First-principles data

According to hybrid DFT (HSE06), N replacing O (N_O) in wurtzite zinc(II) oxide (charge +2, spin 1/2, about Cs symmetry, nucleus: Zn with 3 O at 1.95 to 1.96 Å and 1 N at 2.13 Å, 2.13 Å from the atom with the most spin, mean of 2 alike) (remark: this charge is never the stable one) has a ⁶⁷Zn quadrupolar coupling constant C_Q of 21.6 MHz, an asymmetry of the EFG tensor of 0.22, a spin density integrated over the atom's Voronoi cell of 0.037 electrons, a spin-up minus spin-down s occupation in the atom's PAW sphere of 0.006 electrons, a p contribution to the site's PAW-sphere spin magnetisation of 0.016 electrons and an integrated d spin density inside the atomic PAW sphere of 0.013 electrons.
According to r²SCAN on HSE06 geometries, a vacancy–Ga defect pair (V_In–Ga_Zn) in IGZO (InGaZnO4) (space group P2/m, No. 10) (Ga and Zn ordered in rows, charge -1, spin 1/2, on the In site with 6 O at a mean 2.19 Å, about Cs symmetry, nucleus: Zn with 5 O at 1.96 to 2.22 Å, 2.02 Å from the atom with the most spin) has a ⁶⁷Zn quadrupolar coupling constant C_Q of -11.0 MHz and a spin density integrated over the atom's Voronoi cell of 0.022 electrons.